NbBSe [R-3m] was studied in r2SCAN+D3(BJ), where its volume equals 15 Å³/atom.